DFT results

Mn2NiAg (P4/mmm); PW91; net magnetization 2.14 Bohr magnetons per atom
MgO, film, in (001) orientation,, t ≈ 8 Å, outermost Mg atoms replaced with Ni; r2SCAN+rVV10; net magnetization 0.50 Bohr magnetons per atom
MnCoFeNi5 (P4/mmm); GGA-PBE; net magnetization 1.33 Bohr magnetons per atom
CrSBr, two-dimensional (2D) nanosheet; rev-vdW-DF2; net magnetization 1.00 Bohr magnetons per atom